First-principles data

When Al on Hf's site next to Zr on Hf's site in monoclinic HfO2 (space group P21/c) is calculated with PBE0, the pairing energy (Al_{Hf}^0 + Zr_{Hf}^0 -> (Al_{Hf}-Zr_{Hf})^0, energy cost of separating the pair) is 0.01 eV and the pairing energy (Al_{Hf}^- + Zr_{Hf}^0 -> (Al_{Hf}-Zr_{Hf})^-, energy cost of separating the pair) is 0.03 eV.